Q: What does vdW-DF-cx give for ZnPbO2 (P4mm) (remark: doubtful: it relaxed to a cell whose proportions differ from the given one's by over 8%)?
A: The energy of formation is -1.26 eV per atom.

Q: What does PBE+D3(BJ) give for trigonal In₄TeSeS₂ (P3m1)?
A: The mean distance to the nearest neighbour is 2.649 Å, the lattice constant a is 4.032 Å, the lattice constant c is 16.64 Å and the mean distance from the In site to its 4 nearest neighbours is 2.687 Å.

Task: estimate the DFT-PBE result for Ge6SSe2Te3 (C2) (+1% biaxial strain in the (001) plane, other dimensions held).
Answer: mean distance to the nearest neighbour 2.668 Å, shortest distance from Ge to its first shell of neighbours 2.465 Å and longest distance from Ge to its first shell of neighbours 3.168 Å

Q: What does DFT (LDA) give for rock-salt VO (remark: without LO-TO splitting)?
A: The top optical phonon is 271 cm⁻¹.

Task: estimate the DFT-r2SCAN result for matlockite-type BaFI (P4/nmm) (remark: doubtful).
Answer: hole mass (harmonic mean over directions) 0.967 m_e

Q: What does HSE06@PBE give for trigonal Ga₄SeS₃ (P3m1)?
A: The calculated band gap is 2.10 eV.

Q: What does DFT-PBEsol give for rhombohedral FeBi₂SnO₆ (iron bismuth tin oxide) (R3)?
A: The energy of formation is -1.32 eV per atom.

Task: estimate the rSCAN result for alpha-Fe2O3 (R-3c) (+4.5% biaxial strain in the (0001) plane) (remark: doubtful: the run may have ended in a false, metastable or unconverged electronic or spin state).
Answer: largest spin moment on one atom 4.021 μB
When unstrained Fe2O3 (α, R-3c) is measured, the ordered moment is 4.9 μB (for Fe, 4.2 K).

Q: What does DFT-PBEsol give for monoclinic SnSi₂GeS₈ (P2)?
A: The energy of formation is -0.47 eV per atom.

Task: estimate the DFT-r2SCAN result for rhombohedral GaAlP₂ (gallium aluminum phosphide) (R3m) (remark: without LO-TO splitting).
Answer: top optical phonon 443 cm⁻¹

Q: What does DFT-PBEsol give for monoclinic Fe₅Co₂Ni₃ intermetallic (P2/m) (uniaxially strained by -1% along [010])?
A: The longest distance from Co to its first shell of neighbours is 2.496 Å and the mean transverse strain is 0.281 %.

Task: estimate the DFT-r2SCAN result for NaLaTi2O6 (P4/mmm) (remark: doubtful).
Answer: mean electron mass 0.66 electron masses

Q: What does LDA (VWN) give for tetragonal FeRh₂Pd intermetallic (P4mm)?
A: The net moment is 0.72 μB per atom.

Q: What does DFT-PBE give for Ge4Si (C2/m) (-0.8% biaxial strain in the (100) plane) (remark: doubtful: the gap is so narrow that the bands may be inverted)?
A: The hole mass (harmonic mean over directions) is 0.050 m_e.

Q: What does DFT-PBEsol give for GdSn3 (P4/mmm)?
A: The net moment is 0.00 μB per atom.

Q: What does DFT-PBEsol give for Al2PAs (R3m)?
A: The hole mass (harmonic mean over directions) is 0.287 m_e.

Task: estimate the PET-OMat-S (machine-learned potential) result for hexagonal Rb₅CuSe₃ (rubidium copper selenide) (P-62m) (remark: without LO-TO splitting).
Answer: top optical phonon 160 cm⁻¹

Q: What does PET-MAD-S 1.6 (machine-learned potential) give for hexagonal K₅AgS₃ (potassium silver sulfide) (P-62m)?
A: The volume is 32.7 Å³ per atom.

Q: What does DFT-PBEsol give for trigonal Al₆PAs₂Sb₃ (P3m1)?
A: The calculated smallest direct gap is 0.459 eV.

Task: estimate the rigid-ion Morse (force field) result for Li2MgSi2O6 (R-3) (at 12 GPa).
Answer: volume 8.5 Å³ per atom

Task: estimate the PBE+D3 result for hexagonal SiC (P6₃/mmc).
Answer: density of states within about 0.2 eV of the Fermi level 0.117 states/eV per atom and energy relative to the P63mc structure 788.5 meV/atom

Q: What does DFT-PBEsol give for orthorhombic Ga₅P₂As₃ (Imm2) (uniaxially strained by -2% along [010])?
A: The volume is 21.3 Å³ per atom.

Q: What does DFT-PBE give for tetragonal LaLuTi₂O₆ (lanthanum lutetium titanium oxide) (P4/mmm)?
A: The density of states within about 0.2 eV of the Fermi level is 0.416 states/eV per atom.

Task: estimate the DFT-PBEsol result for LaBO3 (Pnma) (at 1.5 GPa) (remark: without LO-TO splitting).
Answer: top optical phonon 1367 cm⁻¹